Computed values

## Sr-Ca-Zn compound Sr3Ca4Zn in P4/mmm, neutral Ca antisite on the Sr site (site 1 of 2), 32-atom host supercell
DFT-r2SCAN results
average outward breathing displacement of the defect's nearest neighbours: -0.038 Å
largest host-atom relaxation distance: 0.058 Å

## InGa3Se4 (indium gallium selenide) in Cm
SevenNet-l3i5+D3(BJ) (machine-learned potential) results
remark: without LO-TO splitting
top zone-centre optical mode: 272 cm⁻¹

## Mg-Y-Pd-Ag compound MgYPdAg in F-43m, (110) surface, film 16.8 angstroms in thickness
DFT-HSE06 results
remark: doubtful: it includes the strain energy of another functional's geometry
E_surf: 0.94 J/m²

## MgNiSi (magnesium nickel silicide) in P4/nmm, Cu substituting for Ni, 1 of 8 replaced
MS-PBEl results
density of states N(E) averaged over approximately EF ± 0.4 eV: 0.469 states/eV per atom